- Gd₄Ni₁₃C₄ [Cmmm]: r2SCAN meta-GGA elastic modulus c44 55.0 GPa, elastic modulus c55 53.1 GPa, elastic modulus c66 77.2 GPa
- V₃Mo₈ [C2/m]: r2SCAN meta-GGA elastic modulus c44 85.0 GPa, elastic modulus c55 108 GPa, elastic modulus c66 84.5 GPa, elastic modulus c15 -34.1 GPa, elastic modulus c25 -1.8 GPa, elastic modulus c35 33.3 GPa
- CaLa₂PdPt₂Sn₃ [Amm2]: r2SCAN meta-GGA elastic modulus c11 142 GPa, elastic modulus c12 68.4 GPa, elastic modulus c13 70.3 GPa, elastic modulus c22 150 GPa, elastic modulus c23 55.4 GPa, elastic modulus c33 144 GPa
- Ba₂In₃Bi₂ [C2/m]: r2SCAN+rVV10 elastic modulus c44 13.9 GPa, elastic modulus c55 5.2 GPa, elastic modulus c66 19.5 GPa, elastic modulus c15 -2.6 GPa, elastic modulus c25 6.6 GPa, elastic modulus c35 -3.1 GPa